Simulation summary

| Crystal | System | Method | Remark | net Ru loading per cycle at T = 100 °C [atoms/nm²] |
|---|---|---|---|---|
| three-step thermal ALD of Ru on the Ru(0001) surface with sequential Ru(CH$_2$CHCHCH$_2$)(CO)$_3$, CH$_3$CH$_2$I and H$_2$ exposures | doses: 10 Pa for 2 s then 100 Pa for 10 s then 100 Pa for 10 s, with 5 s purges | a mean-field microkinetic model on optB88-vdW//rev-vdW-DF2 (worse than guessing on published processes) | this model missed its lab check; the precursor already loosens a ligand as it lands; the model has no sink for the precursor's carbon, so any that stays limits growth; no growth of Ru, with solid C favoured; that may be false, as this functional puts deposition too far uphill; not yet steady | 0.0058 |